First-principles data

When F on O's site in amorphous InGaZnO4 of low density (4.75 g/cm³) (at an O site originally bonded to Zn at 2.06 Å, In at 2.07 Å, In at 2.09 Å) is calculated with HSE06 (relaxed in HSE06) (remark: a learned potential made the glass; not checked against measurements; one site in one model), the Fermi level, counted upwards from the conduction band minimum, at which the ion takes two electrons and parts into a neutral O vacancy and a distant ion (charge +1) is -0.38 eV.
We ran transition-state theory with Eckart tunneling on r²SCAN-D4//ωB97X-D3(BJ) on the vapor-phase ligand metathesis of NbI5 with SiCl4 giving NbClI4 and SiCl3I (remark: not checked against measurements) and found that its log10 of the rate constant in cm³ molecule⁻¹ s⁻¹ (100 °C, high-pressure limit) is -30.6, its log10 of the rate constant in cm³ molecule⁻¹ s⁻¹ (200 °C, high-pressure limit) is -27.5, its log10 of the rate constant in cm³ molecule⁻¹ s⁻¹ (300 °C, high-pressure limit) is -25.4 and its log10 of the rate constant in cm³ molecule⁻¹ s⁻¹ (400 °C, high-pressure limit) is -23.9.